Calculated properties

crystal; system; method; remark; result
gaseous [FeCl3]2; -; ωB97M-V//PBE0-D3(BJ); "spin-contaminated; a ground state's spin is unsure"; ground-state spin multiplicity 1
amorphous InGaZnO_x (In/Ga/Zn molar ratio 5/1/3); "O atom (bonded to 3 In and 1 Zn; 3.50 Å from the defect) at an O vacancy holding two H (charge 0; as two H on metals; the missing O was bonded to 2 In and 1 Zn; nearest metals In at 2.1 Å, In at 2.1 Å, Zn at 2.2 Å, In at 3.2 Å and Zn at 3.2 Å)"; HSE06 on r²SCAN geometries; "such values missed their lab check; a learned potential made the glass"; quadrupole coupling C_Q of ¹⁷O -1.05 MHz
tetragonal PbTiO3(001) film (space group P4mm) between two short-circuited SrO-terminated SrRuO3(001) electrodes; tFE = 17 cation layers, TiO2-terminated, film strain εxx = εyy = -1%, cubic perovskite SrRuO3 strained to the FE lattice, sharp interfaces, single domain; TASK on r²SCAN+rVV10 geometries; "not checked against measurements; sensitive to spin; carriers spilled into the film in r2SCAN+rVV10, so barriers and fields reflect a pinned band edge, not the interface"; out-of-plane electric field in the film (negative if it opposes the polarization) -6.2 MV/cm
gaseous SiMe3(vinyl); name: vinyltrimethylsilane; binary-encounter-Bethe (BEB) theory on Hartree-Fock orbitals with an ωB97M-V threshold; not checked against measurements; "electron-impact ionization rate coefficient (Maxwellian electrons, kT = 2 eV) 3.2e-16 m³/s; electron-impact ionization rate coefficient (Maxwellian electrons, kT = 3 eV) 2.8e-15 m³/s; electron-impact ionization rate coefficient (Maxwellian electrons, kT = 5 eV) 2e-14 m³/s; electron-impact ionization rate coefficient (Maxwellian electrons, kT = 10 eV) 1.1e-13 m³/s"
defect complex of an oxygen vacancy and an added sulfur atom near the a-SiO2/a-InGaZnO4 heterointerface (model 2); 6.6 Å deep in a-InGaZnO4, measured from interface 1; TASK; "one site in one model; the glass itself may hold the carrier; the same calculation in HSE06 missed its lab check"; transition level above valence band of amorphous InGaZnO4 (+2/0) 0.46 eV
diamond cubic silicon; substitutional Pd dopant, charge +1, spin 1/2, about C3v symmetry, nucleus: Si with 4 Si at 2.35 to 2.37 Å, 7.83 Å from the atom with the most spin, mean of 3 alike; HSE06; the isotropic part lacks core polarization; "isotropic ²⁹Si hyperfine coupling a -6.77 MHz; axial ²⁹Si hyperfine coupling b (A∥ = a + 2b) -1.64 MHz"
scission of PtCl2* into PtCl* and Cl* on the (011) face of PtSi terminated by Si (axes b < a < c); -; harmonic transition-state theory on RPBE//rev-vdW-DF2; the surface itself rearranges; "log10 of the forward rate constant in s⁻¹ (200 °C) 6.4; log10 of the forward rate constant in s⁻¹ (300 °C) 7.4; log10 of the forward rate constant in s⁻¹ (400 °C) 8.1; log10 of the backward rate constant in s⁻¹ (300 °C, per site at unit coverages) 1.0"
a 2-atom Ag cluster on α-cristobalite SiO2(101) with 4.9 single silanols per nm²; unreacted with the surface; rev-vdW-DF2; "the same calculation in r2SCAN+rVV10 missed its lab check; the flat form isn't level"; energy of the heaped or upright form less the flat-lying form -0.02 eV